Calculated properties

Calculations on the water-solvated [Sb(C₂H₃O₂)(OH)₂(H₂O)] complex (square pyramidal, singlet, ligand bound by 2 carboxyl O; ligand, in any protonation state: acetate) with B3LYP-D4/C-PCM with 12 explicit outer waters yield a ⟨r(Sb–O_carboxyl)⟩ of 2.555 Å, an average antimony–hydroxide bond distance of 2.008 Å, a mean Sb–O(aqua) distance of 2.531 Å, a number of H-bonds donated to outer-shell waters of 3 and a number of solute–outer water hydrogen bonds with the solute as acceptor of 6.